Simulation summary

With HSE06 hybrid DFT, we obtain for C12H20N2OSi (P21) a calculated minimum direct band gap of 4.72 eV and a calculated E_gap with SO coupling of 4.68 eV.
With r2SCAN+rVV10, we obtain for As2OS2 (P1) a calculated minimum direct band gap of 1.41 eV.
Calculations on PuBr2Cl2 (#65) with r2SCAN+rVV10 shifted to the HSE06 gap yield a refractive index na at 589 nm of 1.99, a refractive index n along [010] at λ = 589 nm of 2.30 and a n (E ∥ c, λ = 589 nm) of 2.23.
With r2SCAN meta-GGA, we obtain for C6H15NO8 (P21) a r2SCAN-calculated gap in the absence of spin-orbit effects of 5.06 eV.
Calculations on Cs2MoI4Cl2 (#2) with r2SCAN+U+rVV10 shifted to the HSE06 gap yield a refractive index at 589 nm in a direction 49° from the a axis of 1.34, a principal index of refraction at λ = 589 nm with vibration direction 35° from c of 2.14 and an index of refraction at 589 nm along a principal axis tilted 31° from b of 2.21.
With HSE06 hybrid DFT, we obtain for C20H12Cd3N2O12 (P-1) a calculated minimum direct band gap of 3.68 eV and a calculated E_gap with SO coupling of 3.66 eV.
With r2SCAN+rVV10 shifted to the HSE06 gap, we obtain for BaLaAgTe2Se (Cmcm) a refractive index na at 589 nm of 3.14, a refractive index n along [010] at λ = 589 nm of 3.11 and a n (E ∥ c, λ = 589 nm) of 3.01.
With r2SCAN+rVV10, we obtain for ordered SnSe1.5S0.5 (#2) a calculated dE_g^dir/d ln V of 2.68 eV and a hydrostatic bulk modulus of 23.2 GPa.
With HSE06 hybrid DFT, we obtain for Fr2SeO3 (#164) a calculated minimum direct band gap of 5.44 eV, a calculated E_gap with SO coupling of 5.31 eV and a calculated smallest direct gap including spin–orbit coupling (SOC) of 5.40 eV.
Calculations on CuFeF6 (#148) with r2SCAN+U yield a calculated minimum direct band gap of 1.86 eV.
With r2SCAN shifted to the HSE06 gap, we obtain for Ra2NdCu2NbO8 (#123) a RI at 589 nm (polarization ⊥ c) of 2.60 and a n (E ∥ c, λ = 589 nm) of 2.15.
With r2SCAN shifted to the HSE06 gap, we obtain for Sr2AgMoO6 (P21/c) a RI (long-wavelength limit) of 2.92, an ε∞ of 8.52, a n(589 nm) of 1.80, a birefringence in the long-wavelength limit of 0.482, a refractive-index anisotropy at 589 nm of 0.260 and an absorption threshold for vertical transitions at α = 1 μm⁻¹ of 1.52 eV.
Calculations on BaP (#61) with r2SCAN+rVV10 yield an energy above the convex hull of 20 meV per atom, a cohesive energy of 4.11 eV per atom and a crystal density of 4.32 g/cm^3.
Calculations on BaRhGa (#198) with r2SCAN meta-GGA yield a minimum Rh–Ga interatomic distance of 2.45 Å and a minimum Ba–Rh interatomic distance of 3.02 Å.
With r2SCAN meta-GGA, we obtain for rock-salt ErAs a bulk modulus of 86 GPa.
Calculations on Sr3GdCoO6 (R-3c) with r2SCAN+U yield a valence-band hole effective mass within the ab plane of 2.7 m₀ and a hole effective mass along the c axis of 2.5 m₀.
With r2SCAN+rVV10 shifted to the HSE06 gap, we obtain for SrCa5Te6 (#12) a calculated excess of the optical onset over the energy gap of 1.05 eV, an absorption threshold for vertical transitions at α = 10 μm⁻¹ of 3.46 eV, a direct absorption coefficient at 589 nm of 0.00 per μm and an ideal solar conversion efficiency of a 0.5 micron thick PV cell without phonon-assisted absorption of 1.4 %.
With r2SCAN meta-GGA, we obtain for YCuS2 (#10) an yttrium 4d occupation number per atom of 1.9, a copper 3d occupation number per atom of 9.7, a Cu 3d-band center vs. VBM (occupied states) of -1.89 eV, a sulfur 3p occupation number per atom of 4.8 and a S 3p-band center vs. VBM (occupied states) of -3.29 eV.
With r2SCAN shifted to the HSE06 gap, we obtain for RbPdH (#63) a calculated excess of the optical onset over the energy gap of 0.07 eV, an absorption threshold for vertical transitions at α = 10 μm⁻¹ of 2.56 eV and an ideal solar conversion efficiency of a 0.5 micron thick PV cell without phonon-assisted absorption of 24.4 %.
Calculations on BaCaMgBi2 (#36) with HSE06 hybrid DFT yield a calculated band gap of 0.60 eV.
With r2SCAN+rVV10, we obtain for Y2ScSe4 (#74) a reflectance at 450 nm of 29 %, a reflectance at 550 nm of 19 %, a reflectance at 633 nm of 14 % and a reflectance at 650 nm of 14 %.
With r2SCAN meta-GGA, we obtain for Ba2ZnIn4Ga3 (P-4m2) an average QTAIM atomic volume of Ba of 28.2 Å³, an average QTAIM atomic volume of Zn of 21.4 Å³, an average QTAIM atomic volume of In of 27.3 Å³ and an average QTAIM atomic volume of Ga of 24.4 Å³.
Calculations on LuCuGa2 (#63) with r2SCAN meta-GGA yield a wavelength of the dip in reflectivity of 410 nm and a reflectivity at the dip wavelength of 49 %.
With r2SCAN meta-GGA, we obtain for Ho2SbO2 (#139) a minimum Ho–O interatomic distance of 2.20 Å and a minimum Ho–Sb interatomic distance of 3.48 Å.